{"compound": "the reaction cyclo[C(CH3)CH(O)CHCHCH]* → (MeCp)* + O* on Ir(100)", "method": "r²SCAN+rVV10//rev-vdW-DF2", "remark": "not checked against measurements", "reaction energy (each species adsorbed separately) [eV]": -0.74}
{"compound": "elementary step Al(CH3)2F* + * → Al(CH3)F* + CH3* on Rh(211)", "method": "r²SCAN+rVV10//rev-vdW-DF2", "remark": "this method puts whole depositions too far uphill; the slab's lower magnetic state isn't used", "reaction energy (each species adsorbed separately) [eV]": -0.34}
{"compound": "reaction Al(C2H5)(Cp)* → Al(C2H5)* + (Cp)* on Al-terminated Ni2Al3(10-11)", "method": "rev-vdW-DF2", "remark": "this method puts whole depositions too far uphill; an adsorbate's ring lies on the surface, and has nearly left its metal", "reaction energy (each species adsorbed separately) [eV]": -0.61}
{"compound": "H elimination from adsorbed Ru(C6H6)(chd), giving Ru(cyclo[CCHCHCHCHCH])(chd)* and H*, on Ru(0001) at a CO precoverage of 7.5 nm⁻²", "system": "1.59 nm² cell, chd: 1,3-cyclohexadiene", "method": "optB88-vdW//rev-vdW-DF2", "remark": "this method puts whole depositions too far uphill; an adsorbate's ring lies on the surface, and has nearly left its metal", "reaction energy (each species adsorbed separately) [eV]": -1.52}
{"compound": "(101) α-cristobalite SiO2 bearing 4.9 NH2 groups per nm²", "system": "etch step (*O)3Si(NH2) + HCl(g) → (*O)3SiCl + NH3(g) (HCl replacing NH2), 1.63 nm² cell", "method": "HSE06-D3(BJ)//r²SCAN+rVV10 with a ωB97M-V cluster correction", "remark": "not checked against measurements; the surface is metastable, as it has a lower form", "reaction energy (from the separated reactants to the separated products) [eV]": -0.23, "reaction energy (from the separated reactants to the adsorbed products, before desorption) [eV]": -0.55, "desorption energy of the gaseous product [eV]": 0.32}
{"compound": "the reaction SiBr2CH3* → SiBrCH3* + Br* on Si-terminated Mo5Si3(110)", "method": "r²SCAN+rVV10//rev-vdW-DF2", "remark": "not checked against measurements", "reaction energy (each species adsorbed separately) [eV]": -0.99}
{"compound": "*CH3NH2 → *CH2NH2 + *H on NiAl(100) (Al-terminated)", "method": "rev-vdW-DF2", "remark": "not checked against measurements", "reaction energy (each species adsorbed separately) [eV]": -0.57}
{"compound": "GaF3(01-12) with an extra GaF3 formula unit", "system": "ligand transfer F* + Si(CH3)4 → CH3* + SiF(CH3)3, which hands CH3 to the added Ga atom (originally bonded to 6 F), 2.01 nm² cell", "method": "rev-vdW-DF2//r²SCAN+rVV10", "remark": "not checked against measurements; a surface atom is also pulled from its site", "reaction energy (from the separated reactants to the adsorbed products, before desorption) [eV]": -2.12}
{"compound": "SiF2CH3* → SiFCH3* + F* on Pt(111)", "method": "r²SCAN+rVV10//rev-vdW-DF2", "remark": "not checked against measurements", "reaction energy (each species adsorbed separately) [eV]": 1.46}
{"compound": "the reaction AlCl3I* → AlCl3* + I* on Al/Cu-terminated θ-CuAl2(101)", "method": "r²SCAN+rVV10//rev-vdW-DF2", "remark": "this method puts whole depositions too far uphill", "reaction energy (each species adsorbed separately) [eV]": -0.91}